{"formula": "dried a-SiO2 with strained, exposed Si atoms and 1.4 free OH groups per nm²", "case": "surface Si atom (bonded to 4 O, and to O of the adsorbate; 1.5 Å below the adsorbate-free surface's top heavy atom) beside intact adsorbed acetylacetone (enol), coverage 0.69 per nm²", "xc": "r2SCAN ΔSCF on r2SCAN+rVV10 geometries", "remark": "its lab check passed, but had no case like this; one small patch, and a learned potential made the glass; the surface is metastable, as it has a lower form; at best metastable, as a reacted form is lower", "Si 2p3/2 BE (vs. E_vac of the adsorbate-free surface, one-point calibration to experiment) [eV]": 109.35, "Si 2p3/2 binding energy shift relative to the substrate peak [eV]": 0.53, "initial-state Si 2p3/2 chemical shift referenced to the substrate signal [eV]": 0.79, "relaxation contribution to the Si 2p3/2 chemical shift with respect to the substrate peak [eV]": -0.26}